Simulation summary

Compound & Space group & Case & Method & Remark & Result \\
\hline
P21/c Hf$_{0.5}$Zr$_{0.5}$O$_2$ co-doped with 6.25% Nb on the cation sublattice and 3.12% N on the anion sublattice & - & stress-free, one quasi-random Hf15Zr15Nb2O62N2 cell & HSE06 on r2SCAN+rVV10 geometries & not checked against measurements & calculated band gap E$_g$ (counting any defect levels) 4.48 eV \\
SiClCH3 adspecies on the Si termination of tetragonal MoSi2(112) & - & - & RPBE//rev-vdW-DF2 & the same calculation in rev-vdW-DF2 missed its lab check & formation energy relative to CH$_4$(g), SiH$_4$(g), HCl(g) and H$_2$(g) -0.52 eV \\
H–O bond cleavage in adsorbed OH on Co(0001), leaving H* and O* & - & - & rev-vdW-DF2 & this method missed its lab check & activation energy from the adsorbed reactant 1.00 eV \\
single Cr atom on free-standing monolayer 1H-WSe$_2$ with one Se of the top layer substituted by O & - & - & r2SCAN+rVV10 & this method missed its lab check & binding energy at the most stable site, relative to the free atom (positive = bound) 1.10 eV; relative energy of the permeation transition state (reference: isolated atom) 1.33 eV; energy change on moving one Cr atom from the bulk to its most stable site 2.65 eV; energy relative to bulk Cr at the transition state for passing through 5.08 eV; most favorable site energy, adatom on the perfect sheet as reference -0.21 eV; energy difference between the penetration transition state and an adatom on the pristine sheet, positive if the transition state is higher 2.22 eV \\
wurtzite AlN & P63mc & interstitial C, charge +3, spin 1/2, about C3v symmetry, nucleus: N with 4 Al at 1.83 to 1.91 Å, 3.41 Å from the atom with the most spin, mean of 3 alike & r2SCAN on HSE06 geometries & this charge is never the stable one; a lower, rearranged state exists; in a test radical the isotropic part was over 25% off the all-electron value & isotropic hyperfine parameter A$_{iso}$ of ¹⁴N 2.25 MHz; nitrogen-14 anisotropic hyperfine parameter (A∥ − a)/2 0.40 MHz \\
bare Ru(0001) & - & C atom (in CO; bonded to O, and to Ru of the surface) of reacted CoCp(CO)2 (split into C6H5CoO (on Ru) and CO (on Ru)), coverage 0.99 per nm² & r2SCAN ΔSCF on r2SCAN+rVV10 geometries & its lab check passed, but had no case like this; other products may be lower & C 1s core-electron binding energy (CEBE) from E$_F$ on a scale anchored to one measured line 285.63 eV \\
free-standing (100) slab of monoclinic (P21/c) ZrO$_2$ with 4 cation layers & - & bare & PBEsol on r2SCAN+rVV10 geometries & not checked against measurements & surface energy γ (mean of both faces) 1.59 J/m^2; ΔE vs. bulk monoclinic (P21/c) 687.2 meV per cation; absolute vacuum-level difference between the two surfaces 0.02 eV \\
RuAl & No. 221 & in biaxial tension in (110), equal strains in the plane, free along its normal & r2SCAN & run without spin, though a magnetic state lies lower at the highest stress; past the first instability in r2SCAN & ε$_⊥$ at biaxial strain ε$_∥$ = 8% -5.7 %; ε$_⊥$ at biaxial strain ε$_∥$ = 10% -7.4 %; ε$_⊥$ at biaxial strain ε$_∥$ = 11.1% -8.6 %; ε$_⊥$ at biaxial strain ε$_∥$ = 12% -9.6 %; ε$_⊥$ at biaxial strain ε$_∥$ = 13% -10.8 %; ε$_⊥$ at biaxial strain ε$_∥$ = 14% -12.4 % \\